DFT results

At the r²SCAN+D3(BJ) level, an isolated sheet of epsilon-InSe (2L) shows a cleavage energy of 0.25 J m⁻².
According to r²SCAN+D3(BJ), an isolated sheet of monoclinic NaTaBr6 [No. 12] (1 layer thick) has a cleavage energy of 0.20 J m⁻².
According to rVV10, an isolated sheet of monoclinic In6TeS2Se3 [No. 8] (1 layer thick) has a cleavage energy of 0.32 J m⁻².
According to r²SCAN+D3(BJ), an isolated sheet of trigonal Li2PdBr6 [No. 162] (3L) has a cleavage energy of 0.20 J m⁻².
At the rVV10 level, an isolated sheet of tetragonal Cu2CrS4 [No. 121] (2L) shows a cleavage energy of 0.43 J m⁻².
At the PET-OMat-S+D3(BJ) (machine-learned potential) level, a sheet of As2Se3 [C2/m] (2 layers) shows a cleavage energy of 0.50 J m⁻².
At the PET-MAD-S 1.6+D3(BJ) (machine-learned potential) level, an isolated sheet of monoclinic In2Ga2Se5Te [No. 8] (2L) shows a cleavage energy of 0.27 J m⁻².
At the MACE-MPA-0+D3(BJ) (machine-learned potential) level, an isolated sheet of monoclinic UB2O6 [No. 5] (1 layer thick) shows a cleavage energy of 0.36 J m⁻².
According to r²SCAN+D3(BJ), an isolated sheet of monoclinic ordered AgBr0.5Cl1.5 [No. 6] (3L) has a cleavage energy of 0.29 J m⁻².
At the r²SCAN+D3(BJ)-ATM level, an isolated sheet of monoclinic ordered MoS1.5Te0.5 [No. 12] (2L) shows a cleavage energy of 0.32 J m⁻².
According to r²SCAN+D3(BJ), an isolated sheet of triclinic Te2O3F2 [No. 2] (2L) has a cleavage energy of 0.55 J m⁻².
At the r²SCAN+D4 level, a sheet of In2S2Se [R-3m] (1 layer) shows a cleavage energy of 0.23 J m⁻².